Computed values

DFT-r2SCAN gives orthorhombic ErCoSi2 in Cmcm, #63 a second-order elastic constant C44 of 81.7 GPa, a second-order elastic constant C55 of 51.8 GPa and a second-order elastic constant C66 of 67.5 GPa.
DFT-r2SCAN gives In2AlCrS6 in C2/c a second-order elastic constant C46 of 8.3 GPa.
r2SCAN+rVV10 gives triclinic C12H12BIN8Pb in P-1, #2 a second-order elastic constant C11 of 17.0 GPa, a second-order elastic constant C12 of 16.3 GPa, a second-order elastic constant C13 of 5.1 GPa, a second-order elastic constant C22 of 37.1 GPa, a second-order elastic constant C23 of 2.3 GPa and a second-order elastic constant C33 of 22.4 GPa.
DFT-r2SCAN gives Ca3Ni2Si4 in C2/m a second-order elastic constant C11 of 114 GPa, a second-order elastic constant C12 of 51.5 GPa, a second-order elastic constant C13 of 54.2 GPa, a second-order elastic constant C22 of 165 GPa, a second-order elastic constant C23 of 60.3 GPa and a second-order elastic constant C33 of 132 GPa.
r2SCAN+U gives triclinic Fe2CrTi3(PO4)6 in P1, #1 a second-order elastic constant C45 of -4.3 GPa, a second-order elastic constant C46 of -2.4 GPa and a second-order elastic constant C56 of -2.8 GPa.
DFT-r2SCAN gives hexagonal MnCu3 in P63/mmc, #194 a second-order elastic constant C11 of 209 GPa, a second-order elastic constant C12 of 120 GPa, a second-order elastic constant C13 of 78.4 GPa, a second-order elastic constant C33 of 255 GPa and a second-order elastic constant C44 of 41.3 GPa.
r2SCAN+rVV10 predicts that monoclinic NbOI2Br in C2, #5 has a second-order elastic constant C44 of 10.7 GPa, a second-order elastic constant C55 of 5.7 GPa, a second-order elastic constant C66 of 8.7 GPa, a second-order elastic constant C15 of 0.6 GPa, a second-order elastic constant C25 of 0.4 GPa and a second-order elastic constant C35 of 0.3 GPa.
DFT-r2SCAN gives triclinic Cu3(TeO3)Cl3 in P-1, #2 a second-order elastic constant C44 of 16.4 GPa, a second-order elastic constant C55 of 13.6 GPa, a second-order elastic constant C66 of 16.2 GPa, a second-order elastic constant C14 of 2.2 GPa, a second-order elastic constant C15 of 3.2 GPa and a second-order elastic constant C16 of 11.2 GPa.
DFT-r2SCAN gives monoclinic GaV3O9 in C2/c, #15 a second-order elastic constant C46 of 2.6 GPa.
DFT-r2SCAN predicts that orthorhombic Y2Rh2In in Immm, #71 has a second-order elastic constant C11 of 170 GPa, a second-order elastic constant C12 of 96.2 GPa, a second-order elastic constant C13 of 87.1 GPa, a second-order elastic constant C22 of 193 GPa, a second-order elastic constant C23 of 54.3 GPa and a second-order elastic constant C33 of 153 GPa.
r2SCAN+rVV10 gives orthorhombic CsSmSiS4 in P212121, #19 a second-order elastic constant C44 of 12.0 GPa, a second-order elastic constant C55 of 7.6 GPa and a second-order elastic constant C66 of 15.8 GPa.
r2SCAN+rVV10 predicts that monoclinic BaTeF in C2/m, #12 has a second-order elastic constant C46 of -2.4 GPa.
DFT-r2SCAN predicts that monoclinic Zr2AlSi in P21/m, #11 has a second-order elastic constant C46 of 27.5 GPa.
DFT-r2SCAN predicts that monoclinic Y2Ni2Zn3 in C2/m, #12 has a second-order elastic constant C44 of 72.4 GPa, a second-order elastic constant C55 of 44.0 GPa, a second-order elastic constant C66 of 32.5 GPa, a second-order elastic constant C15 of 5.2 GPa, a second-order elastic constant C25 of -2.0 GPa and a second-order elastic constant C35 of 12.0 GPa.
DFT-r2SCAN predicts that VMoB3 in Cmcm has a second-order elastic constant C11 of 508 GPa, a second-order elastic constant C12 of 193 GPa, a second-order elastic constant C13 of 175 GPa, a second-order elastic constant C22 of 611 GPa, a second-order elastic constant C23 of 137 GPa and a second-order elastic constant C33 of 651 GPa.
r2SCAN+rVV10 predicts that monoclinic C2H2BrN3Zn in P21/c, #14 has a second-order elastic constant C46 of -2.4 GPa.
DFT-r2SCAN predicts that BaAg2Ga5 in Immm has a second-order elastic constant C44 of 18.7 GPa, a second-order elastic constant C55 of 14.2 GPa and a second-order elastic constant C66 of 36.5 GPa.
DFT-r2SCAN predicts that orthorhombic NiPt3Al2 in Cmmm, #65 has a second-order elastic constant C11 of 319 GPa, a second-order elastic constant C12 of 178 GPa, a second-order elastic constant C13 of 187 GPa, a second-order elastic constant C22 of 328 GPa, a second-order elastic constant C23 of 168 GPa and a second-order elastic constant C33 of 295 GPa.
r2SCAN+rVV10 gives monoclinic Zn(O2)F2 in P2/c, #13 a second-order elastic constant C44 of 26.1 GPa, a second-order elastic constant C55 of 4.3 GPa, a second-order elastic constant C66 of 3.1 GPa, a second-order elastic constant C15 of 0.3 GPa, a second-order elastic constant C25 of -1.6 GPa and a second-order elastic constant C35 of 0.6 GPa.
DFT-r2SCAN predicts that TiW2 in P-3m1 has a second-order elastic constant C11 of 340 GPa, a second-order elastic constant C12 of 173 GPa, a second-order elastic constant C13 of 192 GPa, a second-order elastic constant C33 of 355 GPa, a second-order elastic constant C44 of 95.3 GPa and a second-order elastic constant C14 of 5.5 GPa.
DFT-r2SCAN predicts that tetragonal Ni2CoAl in I4/mmm, #139 has a second-order elastic constant C11 of 241 GPa, a second-order elastic constant C12 of 165 GPa, a second-order elastic constant C13 of 163 GPa, a second-order elastic constant C33 of 259 GPa, a second-order elastic constant C44 of 123 GPa and a second-order elastic constant C66 of 146 GPa.
DFT-r2SCAN predicts that monoclinic InGaAl2S6 in C2/c, #15 has a second-order elastic constant C11 of 46.8 GPa, a second-order elastic constant C12 of 20.4 GPa, a second-order elastic constant C13 of 23.3 GPa, a second-order elastic constant C22 of 24.7 GPa, a second-order elastic constant C23 of 23.5 GPa and a second-order elastic constant C33 of 73.3 GPa.
DFT-r2SCAN predicts that Ca6Ag3Si5 in Cm has a second-order elastic constant C11 of 92.5 GPa, a second-order elastic constant C12 of 37.5 GPa, a second-order elastic constant C13 of 36.2 GPa, a second-order elastic constant C22 of 110 GPa, a second-order elastic constant C23 of 30.2 GPa and a second-order elastic constant C33 of 112 GPa.
DFT-r2SCAN predicts that orthorhombic Co7Ir3 in Amm2, #38 has a second-order elastic constant C11 of 309 GPa, a second-order elastic constant C12 of 181 GPa, a second-order elastic constant C13 of 168 GPa, a second-order elastic constant C22 of 303 GPa, a second-order elastic constant C23 of 167 GPa and a second-order elastic constant C33 of 290 GPa.